Simulation summary

rutile TiO2 with 1 Ca for Ti and 2 Ta for Ti in 16 formula units, lowest arrangement found, stress-free, space group P1, the ideal rutile cell's axes a ≤ b by DFT (PBEsol) (remark: not checked against measurements; the rutile cell can't hold a distortion that may lower it; functionals disagree on how polar it is; the cell is polar, so this may be a frozen ferroelectric's response; undoped rutile TiO2 comes out much too soft; includes local shifts around the defects) => ionic polarization from formal charges 10.2 μC/cm²
isolated neutral Al–Bi diatomic system, in the lowest electronic state located by scalar-relativistic r2SCAN => highest occupied orbital energy (1.2 Å apart) -6.69 eV, highest occupied orbital energy (1.3 Å apart) -6.51 eV, highest occupied orbital energy (1.4 Å apart) -6.33 eV, highest occupied orbital energy (1.5 Å apart) -6.15 eV, highest occupied orbital energy (1.6 Å apart) -5.96 eV, highest occupied orbital energy (1.8 Å apart) -5.60 eV
β-Si3N4(0001) (NH2: 6.0 nm⁻², NH: 6.0 nm⁻²), band of the antisymmetric N-H stretch of weakly hydrogen-bonded NH2 bonded to Si (one mode per cell) at the reacting site after the step N-H* + SiMe3Cl → N-SiMe3* + HCl, cell area 1.5 nm² by r2SCAN+rVV10 (remark: not checked against measurements; the product may have lower forms) => infrared intensity (per cell, field normal to the surface) 14 km/mol
NiSi2(335) surface, fluorite-type, no reconstruction, stepped surface with (111) terraces ending in a full Si-Ni-Si layer, edge termination ranked second in stability by PBEsol at the midpoint of the chemical potential range, minimum coordination number 5 (on Si), 1 extra Si atom per period with respect to the crystal and its terraces by DFT (PBEsol) (remark: not checked against measurements) => surface energy (chemical potentials midway between the pure elements' limits) 1.50 J/m2
hafnium-doped R3m InGaZnO4 with a dopant concentration of 1.4×10²¹ cm⁻³ (11.1% of the gallium sites), crystalline, separate Ga and Zn layers, periodic dopants (q = 0), undoped r2SCAN cell, w/o SOC by TASK on r2SCAN geometries (remark: the same calculation in HSE06 missed its lab check) => rise of the absorption edge (undoped host with as many electrons in rigid bands) 1.265 eV, optical effective mass (undoped host with as many electrons in rigid bands) 0.476 m_e, unscreened plasma energy (undoped host with as many electrons in rigid bands) 1.99 eV
an O vacancy in amorphous In-Ga-Zn oxide (In:Ga:Zn = 1:3:2), 168-atom sample no. 4 by r2SCAN + transition-state theory (remark: a learned potential made the glass; not checked against measurements; corrected for the glass's own relaxation) => log10 of the defect's diffusivity in cm²/s (charge +2, at 100 °C) -19.0, log10 of the defect's diffusivity in cm²/s (charge +2, at 200 °C) -15.3, log10 of the defect's diffusivity in cm²/s (charge +2, at 300 °C) -12.8, log10 of the defect's diffusivity in cm²/s (charge +2, at 400 °C) -11.1
MoP (#187), vacancy-mediated migration of Co, replacing phosphorus, with a phosphorus-site vacancy as its partner by HSE06 on r2SCAN geometries => magnetic moment of Co (in the lowest state) 2.04 μB
W substitution for Si at the (011) TB of C54 TiSi2, 1 solute atom per 1.13 nm², axes chosen with a < b < c by RPBE (remark: not checked against measurements) => Rice-Wang change in the work of separation per solute atom (negative if embrittling) (solute at its most stable site on either fracture surface) -0.59 eV